* sodium magnesium phosphide NaMgP [P6_3mc, hexagonal]: PBEsol computed minimum direct band gap 0.795 eV
* CoPt2Ni [Cm], -1% uniaxial strain along [100]: PBEsol net magnetization 0.80 Bohr magnetons per atom
* CaCl2-type CaBr2 [Pnnm, orthorhombic]: GW (G₀W₀@LDA) computed energy gap 6.77 eV
* Zn2SSe [P3m1, trigonal]: PBE computed energy gap 1.38 eV
* lanthanum sulfide LaS [Fm-3m, cubic], at the lattice parameters of LaSe: r2SCAN electronic density of states near the Fermi level (within about 0.2 eV) 0.645 states/eV per atom, mean Fermi speed 6.379 10⁵ m/s, Voigt–Reuss–Hill shear modulus 33.40 GPa, E_Hill 81.48 GPa, elastic stiffness c11 115.7 GPa, elastic stiffness c12 14.80 GPa
* intermetallic MnFePd3Ni3 [P2/m, monoclinic]: MACE-MPA-0 (machine-learned potential) E_f -0.10 eV/atom
* intermetallic CdMg2Bi2 [P-3m1, trigonal]: SevenNet-l3i5 (machine-learned potential) (remark: without LO-TO splitting) ω_max(Γ) 184 1/cm
* TiSiO4 [F-43m, cubic]: PW91 (remark: doubtful) hole effective mass (harmonic mean over directions) 1.667 m0
* Co4NiSi10 [R-3m], +3% biaxial strain in the (0001) plane: PBEsol out-of-plane strain normal to (0001) -1.957 %
* calcite-type GaBO3 [R-3c, rhombohedral]: HSE06@PBE computed energy gap 6.05 eV
* Mg2Zn4SSe5 [P3m1, trigonal], (0001)-plane biaxial strain: +1.6%, cell clamped out of plane: HSE06@PBE computed minimum direct band gap 2.363 eV
* hafnium tantalum tin sulfide HfTaSnS6 [P3m1, trigonal], under 1 GPa pressure: PBE+D3(BJ) electronic density of states near the Fermi level (within about 0.2 eV) 0.253 states/eV per atom